DFT results

Calculations on InPrO3 perovskite with r2SCAN+rVV10 (remark: 4f moments left out) yield a net magnetic moment of 0.00 μB/atom.
Calculations on Ho2MgSn2 intermetallic in #127 with r2SCAN+rVV10 (remark: 4f moments left out) yield a net magnetic moment of 0.00 μB/atom.